Simulation summary

* amorphous InZnO_x (In/Zn = 1/5), O atom (bonded to 4 Zn; 2.76 Å from the defect) at interstitial H (charge -1; as H on metal; nearest metals Zn at 1.6 Å, Zn at 1.7 Å, Zn at 2.4 Å, Zn at 2.5 Å and In at 3.1 Å): HSE06 on r2SCAN geometries (remark: such values missed their lab check; a learned potential made the glass; usually not the lowest form at this charge; the sign means little, as η is near 1) quadrupole coupling C_Q of ¹⁷O -0.86 MHz
* a-In–Ga–Zn–O with cation ratio In:Ga:Zn = 1:3:6, O atom (bonded to 1 In, 1 Ga and 2 Zn; 3.54 Å from the defect) at interstitial H (charge -1; as a hydroxyl; nearest metals Ga at 2.5 Å, Zn at 2.5 Å, In at 3.0 Å, In at 3.0 Å and Ga at 3.0 Å): LAK on r2SCAN geometries (remark: such values missed their lab check; a learned potential made the glass; it may ionize in a larger cell; metals trap two of the electrons, and in HSE06 such forms are almost never as stable as charge +1; the sign means little, as η is near 1) quadrupole coupling C_Q of ¹⁷O 4.28 MHz
* a-In–Ga–Zn–O with cation ratio In:Ga:Zn = 3:1:1, O atom (bonded to 2 In and 2 Zn; 1.64 Å from the defect) at an O vacancy holding two H (charge +2; as one H on metal and a hydroxyl; the missing O was bonded to 3 In and 1 Zn; nearest metals In at 2.1 Å, In at 2.2 Å, Zn at 2.7 Å, In at 2.7 Å and Zn at 2.9 Å): LAK on r2SCAN geometries (remark: such values missed their lab check; a learned potential made the glass) quadrupole coupling C_Q of ¹⁷O -2.75 MHz
* amorphous InGaO_x (In/Ga = 3/1), O atom (bonded to 2 In and 1 Ga; to 3 In and 1 Ga without the defect; 2.85 Å from the defect) at an O vacancy holding one H (charge +1; as H on metal; the missing O was bonded to 3 In and 1 Ga; nearest metals Ga at 1.8 Å, In at 2.2 Å, In at 2.3 Å, In at 2.8 Å and Ga at 3.4 Å): r²SCAN (remark: such values missed their lab check; a learned potential made the glass) quadrupole coupling C_Q of ¹⁷O 3.90 MHz, field-gradient asymmetry η 0.46
* amorphous InZnO_x (In/Zn = 2/1), O atom (bonded to 3 In at 2.07 to 2.16 Å), undefected host, quenched structure no. 7: HSE06 on r2SCAN geometries (remark: such values missed their lab check; a learned potential made the glass) quadrupole coupling C_Q of ¹⁷O 3.65 MHz
* amorphous InGaO_x (In/Ga = 2/1), O atom (bonded to 3 In; 2.44 Å from the defect) at an O vacancy (charge +2; the missing O was bonded to 2 In and 1 Ga; nearest metals Ga at 1.9 Å, In at 2.5 Å, In at 2.8 Å, In at 3.2 Å and In at 3.6 Å): LAK on r2SCAN geometries (remark: such values missed their lab check; a learned potential made the glass; includes a lasting rearrangement of the glass) quadrupole coupling C_Q of ¹⁷O 2.84 MHz
* a-In–Ga–Zn–O with cation ratio In:Ga:Zn = 2:1:1, O atom (bonded to 3 In and 1 Zn; 3.41 Å from the defect) at an O vacancy (charge 0; the missing O was bonded to 2 In, 1 Ga and 1 Zn; nearest metals Ga at 2.2 Å, Zn at 2.2 Å, In at 2.3 Å, In at 2.6 Å and In at 3.0 Å): r²SCAN (remark: such values missed their lab check; a learned potential made the glass; includes a lasting rearrangement of the glass) quadrupole coupling C_Q of ¹⁷O 1.74 MHz, field-gradient asymmetry η 0.80
* a-In–Ga–Zn–O with cation ratio In:Ga:Zn = 5:1:6, O atom (bonded to 3 In; to 4 In without the defect; 3.79 Å from the defect) at interstitial H (charge +1; as a hydroxyl; nearest metals In at 2.6 Å, In at 2.6 Å, Zn at 2.7 Å, Zn at 2.7 Å and In at 3.0 Å): HSE06 on r2SCAN geometries (remark: such values missed their lab check; a learned potential made the glass) quadrupole coupling C_Q of ¹⁷O 4.53 MHz
* amorphous InGaO_x (In/Ga = 1/5), O atom (bonded to 1 In and 2 Ga; 3.22 Å from the defect) at an O vacancy holding one H (charge +1; as H on metal; the missing O was bonded to 1 In and 2 Ga; nearest metals Ga at 1.6 Å, Ga at 2.0 Å, In at 2.5 Å, Ga at 3.3 Å and Ga at 3.6 Å): LAK on r2SCAN geometries (remark: such values missed their lab check; a learned potential made the glass) quadrupole coupling C_Q of ¹⁷O 4.70 MHz
* a-In–Ga–Zn–O with cation ratio In:Ga:Zn = 1:4:1, O atom (bonded to 2 Ga and 1 Zn; 3.31 Å from the defect) at an O vacancy holding two H (charge +2; as one H on metal and a hydroxyl; the missing O was bonded to 3 Ga; nearest metals Ga at 1.5 Å, Zn at 2.9 Å, Ga at 3.0 Å, Ga at 3.0 Å and Ga at 3.0 Å): r²SCAN (remark: such values missed their lab check; a learned potential made the glass; includes a lasting rearrangement of the glass) quadrupole coupling C_Q of ¹⁷O 5.47 MHz, field-gradient asymmetry η 0.45
* amorphous Ga-Zn oxide (Ga:Zn = 1:1), O atom (bonded to 2 Ga and 1 Zn; 2.89 Å from the defect) at an O vacancy holding one H (charge -1; as H on metal; the missing O was bonded to 2 Ga and 1 Zn; nearest metals Ga at 1.8 Å, Ga at 1.8 Å, Zn at 2.4 Å, Zn at 3.0 Å and Zn at 3.3 Å): HSE06 on r2SCAN geometries (remark: such values missed their lab check; a learned potential made the glass; metals trap two of the electrons) quadrupole coupling C_Q of ¹⁷O 4.48 MHz
* a-In–Ga–Zn–O with cation ratio In:Ga:Zn = 4:1:1, O atom (bonded to 3 In and 1 Zn; 3.99 Å from the defect) at interstitial H (charge -1; as a hydroxyl; nearest metals In at 2.4 Å, Ga at 2.5 Å, In at 2.5 Å, In at 2.6 Å and Zn at 2.7 Å): r²SCAN (remark: such values missed their lab check; a learned potential made the glass; it may ionize in a larger cell; metals trap two of the electrons, and in HSE06 such forms are almost never as stable as charge +1; includes a lasting rearrangement of the glass) quadrupole coupling C_Q of ¹⁷O 1.49 MHz, field-gradient asymmetry η 0.57